DFT results

Calculations on C2H7N3O2 (space group P-1) with MACE-MPA-0+D3(BJ) (machine-learned potential) yield an enthalpy of formation of -0.40 eV per atom.

Calculations on K2HfPoO6 (space group Fm-3m) with hybrid DFT (HSE06) yield an enthalpy of formation of -1.95 eV per atom.

With AM05, we obtain for PuNi3 (space group Pm-3m) (remark: doubtful) an enthalpy of formation of -0.15 eV per atom.

Calculations on Pt2Cu2Ga (space group R-3m) with hybrid DFT (HSE06) yield an enthalpy of formation of -0.12 eV per atom.

Calculations on RuAuNi4Si6 (space group Pmm2) with hybrid DFT (HSE06) yield an enthalpy of formation of -0.37 eV per atom.

Calculations on Sr2Zr3O8 (space group C2/m) with SevenNet-0+D3(BJ) (machine-learned potential) yield an enthalpy of formation of -3.32 eV per atom.

Calculations on GePTe3 (space group R-3) with MACE-MPA-0+D3(BJ) (machine-learned potential) yield an enthalpy of formation of 0.09 eV per atom.

With RPA@r2SCAN, we obtain for Ti2Rh (space group I4/mmm) an enthalpy of formation of -0.61 eV per atom.

Calculations on Au4AlGa3O8 (space group P1) with DFT (r2SCAN) yield an enthalpy of formation of -1.26 eV per atom.

With DFT (PBEsol), we obtain for Cd6TiO8 (space group Fm-3m) an enthalpy of formation of -1.45 eV per atom.

Calculations on As2PTe3 (space group Cm) with rVV10 yield an enthalpy of formation of 0.09 eV per atom.

With BEEF-vdW, we obtain for spinel ZnTi2O4 (remark: doubtful: the cells may be in different spin or electronic states, so their differences needn't come from the stated change) an enthalpy of formation of -2.51 eV per atom.

Calculations on WVTe4 (space group Cmm2) with OFR2 (remark: doubtful: it includes the strain energy of another functional's geometry) yield an enthalpy of formation of -0.19 eV per atom.

With SevenNet-l3i5 (machine-learned potential), we obtain for Mg3BN3 (space group P4/mmm) an enthalpy of formation of -0.87 eV per atom.

Calculations on Hf3SnO2 (space group C2/m) with SevenNet-0 (machine-learned potential) yield an enthalpy of formation of -1.63 eV per atom.

Calculations on MgZr3Pt2 (space group P4/mmm) with DFT (LDA) (remark: doubtful: it includes the strain energy of another functional's geometry) yield an enthalpy of formation of -0.60 eV per atom.